crystal; space group; theory; remark; zone-center LO phonon frequency [cm^-1]
SrFe12O19; P63/mmc; r²SCAN+D4; "the highest of several in any direction; with HSE06's ε∞"; 737
rock-salt lanthanum monosulfide; Fm-3m, No. 225; r²SCAN+rVV10; the same as its TO mode, since it is a metal in this method; 264
tetragonal barium molybdate; -; r2SCAN; the highest of several in any direction; 914
scheelite YLF; -; PBE0; the highest of several in any direction; 576